Calculated properties

TiNbVBi (space group I4/mmm), +1% biaxial strain in (100), no Poisson relaxation
functional: r2SCAN+SOC
density of states within about 0.2 eV of the Fermi energy: 0.722 states/eV per atom

Mo4Se3 (space group R-3m)
functional: r2SCAN
density of states within about 0.2 eV of the Fermi energy: 0.505 states/eV per atom

Zr2TiPtSi4 (space group Pm)
functional: PBEsol
remark: doubtful: the average over energy may be far from the value at the Fermi level itself, and can even change the other way
density of states within about 0.2 eV of the Fermi energy: 0.428 states/eV per atom

AgCuGa2 (space group I4/mmm)
functional: LDA
density of states within about 0.2 eV of the Fermi energy: 0.325 states/eV per atom
average electron speed at the Fermi level: 10.74 10⁵ m/s

C40 tantalum disilicide (space group P6422)
functional: LDA
density of states within about 0.2 eV of the Fermi energy: 0.340 states/eV per atom

RuNi2Al3 (space group P4/mmm)
functional: LDA
density of states within about 0.2 eV of the Fermi energy: 0.371 states/eV per atom

Ga2C (space group P63/mmc), in the Al2C lattice
functional: LDA
density of states within about 0.2 eV of the Fermi energy: 0.102 states/eV per atom

Mo3IrCuAl3 (space group P3m1)
functional: r2SCAN+rVV10
remark: doubtful: the average over energy may be far from the value at the Fermi level itself, and can even change the other way
density of states within about 0.2 eV of the Fermi energy: 0.454 states/eV per atom

CoAgTe4 (space group P2/m), at 1.5 GPa
functional: PBEsol
density of states within about 0.2 eV of the Fermi energy: 0.542 states/eV per atom

Cu2AuSn2 (space group P3m1), pressure: 3 GPa
functional: HSE06
density of states within about 0.2 eV of the Fermi energy: 0.307 states/eV per atom

Hf2InN (space group P63/mmc), (11-20)-plane biaxial strain: +1%
functional: MS-B86bl
density of states within about 0.2 eV of the Fermi energy: 0.354 states/eV per atom
ΔE vs. the undeformed cell: 2.601 meV/atom
avg. in-plane stress (+ = tension): 2.935 GPa

L12 Pt3Ag (space group Pm-3m), +2.4% biaxial strain in the (001) plane
functional: SCAN
density of states within about 0.2 eV of the Fermi energy: 0.808 states/eV per atom
average electron speed at the Fermi level: 4.472 10⁵ m/s

Sr2Bi3 (space group Immm), in the Ba2Bi3 lattice
functional: r2SCAN
density of states within about 0.2 eV of the Fermi energy: 0.436 states/eV per atom

delta′-dititanium nitride (space group I41/amd)
functional: HSE06
density of states within about 0.2 eV of the Fermi energy: 0.271 states/eV per atom

Cu3SbS4 (space group P-43m), under uniaxial strain of -1.2% in the [111] direction
functional: LDA
density of states within about 0.2 eV of the Fermi energy: 0.270 states/eV per atom

TaNbGe (space group I4mm)
functional: SOGGA
density of states within about 0.2 eV of the Fermi energy: 0.521 states/eV per atom
average electron speed at the Fermi level: 4.923 10⁵ m/s